DFT results

Compound & System & Functional & Remark & Result \\
\hline
α-cristobalite SiO2(101) with 4.9 single silanols per nm² & band of the symmetric C-H stretch of CH3 bonded to N (4 modes per cell) at the reacting site after the step O-SiMe3* + SiH(NMe2)3 → O-SiH(NMe2)2* + SiMe3(NMe2) (earlier: SiMe3(NMe2) binds at O-H and loses NMe2 as HNMe2), 1.6 nm² cell & r2SCAN+rVV10 & such values missed their lab check in r2SCAN+rVV10; the product may have lower forms & intensity-weighted harmonic frequency ΣI_iω_i/ΣI_i 2968 1/cm; Morse estimate of the anharmonic vibrational wave number 2836 1/cm; ν̃_harm with H replaced by ²H 2132 1/cm \\
β-Si3N4(0001) with 6.0 NH2 and 6.0 NH per nm² & band of the N-H stretch of hydrogen-bonded NH2 bonded to Hf and Si (the lower in wavenumber of 2 such; one mode per cell) at the reacting site after the step N-HfCl3* + NH3 → N-HfCl2(NH2)* + HCl (earlier: HfCl4 binds at N-H and loses Cl as HCl), 1.5 nm² cell & r2SCAN+rVV10 & such values missed their lab check in r2SCAN+rVV10; the product may have lower forms & harmonic vibrational wavenumber ν̃ 3194 1/cm; ν̃_harm with H replaced by ²H 2321 1/cm \\